Calculated properties

When an interstitial aluminum atom in Si (q = +1) is calculated with r²SCAN, the d_Al–Si (4 nearest Si) is 2.48 Å, the radial force constant kr between Al and each of its 4 nearest Si neighbours is 5.2 eV/Å², the d(Al–Si) for the 5th–7th nearest Si atoms is 2.75 Å, the Al–Si stretching force constant for the 5th to 7th nearest Si atoms is 1.9 eV/Å², the d(Al–Si) for the 8th–10th nearest Si atoms is 2.77 Å and the Al–Si stretching force constant for the 8th to 10th nearest Si atoms is 1.9 eV/Å².